Simulation summary

Task: estimate the DFT-PBEsol result for a neutral N vacancy (next to 1 Al and 3 B) in AlBN2 (space group R3m) (28-atom cell, from the pure elements) (remark: doubtful: it includes the strain energy of another functional's geometry).
Answer: formation energy 4.16 eV

Q: What does DFT-PBEsol give for a neutral O vacancy (site 4 of 6) in YLa3O6 (space group P3m1) (30-atom cell, chemical potentials of the pure elements)?
A: The formation energy is 6.53 eV.

Task: estimate the PET-OMat-S (machine-learned potential) result for a neutral Hf vacancy in Hf3Si3N8 (space group R3) (28-atom cell, chemical potentials of the pure elements).
Answer: formation energy 10.90 eV

Q: What does vdW-DF-cx give for a neutral W-on-Mo antisite (site 1 of 2) in WMo3Te8 (space group Imm2) (24-atom cell, from the pure elements) (remark: doubtful: it includes the strain energy of another functional's geometry)?
A: The formation energy is 0.66 eV.

Q: What does DFT-PBE give for a neutral Si vacancy (site 2 of 4) in ordered Si0.5Ge0.5 (space group Pm) (32-atom host supercell, Ge-rich regime)?
A: The formation energy is 2.48 eV.

Task: estimate the DFT-r2SCAN result for a neutral Si vacancy (5-fold site) in Zn2Mg2BaSi3 (space group P-4m2) (32-atom cell, chemical potentials of the pure elements) (remark: doubtful: it includes the strain energy of another functional's geometry).
Answer: formation energy 1.42 eV

Task: estimate the DFT-PBE result for a neutral C vacancy (site 3 of 3) in ordered Na0.5Li0.5C (space group C2) (24-atom cell, chemical potentials of the pure elements).
Answer: formation energy 3.52 eV

Task: estimate the DFT-PBEsol result for a neutral N vacancy in NbHfN2 (space group P3m1) (36-atom cell, chemical potentials of the pure elements).
Answer: formation energy 3.31 eV

Q: What does DFT (LDA) give for a neutral H vacancy in cubic LuH2 (24-atom host supercell, Lu-rich regime) (remark: doubtful: it includes the strain energy of another functional's geometry)?
A: The formation energy is 0.35 eV.

Task: estimate the DFT-PBE result for a neutral In vacancy in a sheet of InGaSeTe (36-atom cell, from the pure elements) (remark: doubtful: it includes the strain energy of another functional's geometry).
Answer: formation energy 1.85 eV

Task: estimate the DFT-PBEsol result for a neutral C-on-Ge antisite in Si2CGe (space group P-4m2) (32-atom cell, chemical potentials of the pure elements).
Answer: formation energy -0.69 eV

Q: What does MACE-MPA-0 (machine-learned potential) give for the neutral O interstitial in AlIn5N6 (space group P3m1) (36-atom cell, chemical potentials of the pure elements)?
A: The formation energy is -1.05 eV.